DFT results

r²SCAN predicts that KScO2 (R-3m, No. 166) has a shear modulus of 69 GPa and a Young's modulus of 172 GPa.
r2SCAN+rVV10 gives K2Ba3Ag18 (R-3m) a shear modulus of 15 GPa and a Young's modulus of 39 GPa.
r²SCAN gives CuGa2AsSe2 (I-4m2) a shear modulus of 36 GPa and a Young's modulus of 92 GPa.
r²SCAN predicts that LaCo2Al2 (I4/mmm) has a shear modulus of 41 GPa and a Young's modulus of 100 GPa.